Simulation summary

| crystal | system | theory | remark | ΔE_diss(0 K) [eV] |
|---|---|---|---|---|
| reaction W(CO)3(N2)(g) → W(CO)2(N2)(g) + CO(g) | - | r²SCAN-D4//ωB97X-D3(BJ) | not checked against measurements | 2.67 |
| the gas-phase dissociation NEt → H2CN + CH3 | parent molecule: ethylnitrene | r²SCAN-D4//ωB97X-D3(BJ) | not checked against measurements | 0.87 |
| the gas-phase dissociation BH(NEtMe) → B(NEtMe) + H | - | B2GP-PLYP-D3(BJ)//ωB97X-D3(BJ) | not checked against measurements | 3.01 |
| reaction SiCl2(CO)(g) → SiCl2(g) + CO(g) | - | ωB97M-V//ωB97X-D3(BJ) | not checked against measurements | 0.06 |
| gas-phase BaBr homolysis to Ba and Br | - | ωB97M-V//ωB97X-D3(BJ) | not checked against measurements | 3.86 |
| gas-phase dissociation V(O)Me2 → V(O)Me + CH3 | - | B2GP-PLYP-D3(BJ)//ωB97X-D3(BJ) | not checked against measurements | 2.63 |
| gas-phase dissociation c-C3F6O → C2F3O (SMILES F[C]1OC1(F)F) + CF3 | parent molecule: hexafluoropropylene oxide | PBE0-D3(BJ)//ωB97X-D3(BJ) | not checked against measurements | 3.99 |
| gas-phase dissociation AlH2(OiPr) → AlH2 + OiPr | - | r²SCAN-D4//ωB97X-D3(BJ) | not checked against measurements | 4.73 |
| gas-phase dissociation CH2C≡CH → CH2C + CH | parent molecule: propargyl radical | B2GP-PLYP-D3(BJ)//ωB97X-D3(BJ) | not checked against measurements | 6.83 |
| gas-phase dissociation SiHMe(OEt)2 → SiHMe(OEt) + OEt | - | B2GP-PLYP-D3(BJ)//ωB97X-D3(BJ) | not checked against measurements; a structure keeps a stray imaginary mode | 5.08 |
| unimolecular decomposition of CH2SiH3(g) to SiH2CH2(g) and H(g) | parent molecule: silylmethyl radical | B2GP-PLYP-D3(BJ)//ωB97X-D3(BJ) | not checked against measurements | 2.36 |
| reaction GaH(AsH3)(g) → GaH(g) + AsH3(g) | - | PBE0-D3(BJ)//ωB97X-D3(BJ) | not checked against measurements | 0.25 |